ordered Hf₀.₅Ti₀.₅Si (space group Pmn2₁, orthorhombic) | HISS | density of states within about 0.2 eV of the Fermi level 0.175 states/eV per atom
Mg₂VO₃ (space group C2/m, monoclinic) | GGA-PBEsol | shear modulus (Hill average) 117.7 GPa | Young's modulus (Hill average) 286.0 GPa | largest spin moment on one atom 1.998 μB | Poisson's ratio (Hill average) 0.215 | longitudinal speed of sound in a polycrystal 8.603 km/s | transverse speed of sound in a polycrystal 5.182 km/s
Si3Ge4 (space group R-3m) | PET-OMAD-S (machine-learned potential) | volume 21.4 Å³/atom
NbCo₂Cu (space group P4/mmm, tetragonal), on the lattice of NbRh2Cu | r²SCAN | lowest optical phonon at the zone centre (negative if imaginary) 111.4 cm⁻¹
OsRu₃Se₈ (space group R-3, rhombohedral) | mBEEF | electron effective mass 0.32 m_e
Hf₂SnN (space group P6₃/mmc, hexagonal), on the lattice of Hf2GeN | HSE | calculated band gap 0.00 eV
Ti4CuAg (space group Cmmm) | HSE | density of states within about 0.2 eV of the Fermi level 0.329 states/eV per atom
Ge₂Si₅C (space group Pmm2, orthorhombic) | SOGGA | volume 17.7 Å³/atom